| Formula | Symmetry | System | Functional | ε_zz (z normal to the (110) plane) [%] |
|---|---|---|---|---|
| Pb2CdSnTe4 | P4mm | -1.6% biaxial strain in the (110) plane | r²SCAN | 0.337 |